{"formula": "ZrAuLi2", "sg": "Pmm2", "xc": "DFT (PBEsol)", "formation energy per atom [eV atom⁻¹]": -0.19}
{"formula": "Mg3Zn2O5", "sg": "I4/mmm", "xc": "TASK", "calculated band gap [eV]": 3.83}
{"formula": "Ta2VPd9", "sg": "P-3m1", "xc": "PBEsol+DMFT", "largest persistent d-electron local moment in the paramagnet [μ_B]": 3.182, "largest instantaneous d-electron local moment [μ_B]": 3.365}
{"formula": "Cd2YAsO6", "sg": "R3", "xc": "DFT (PBEsol)", "ε_s": 20.5}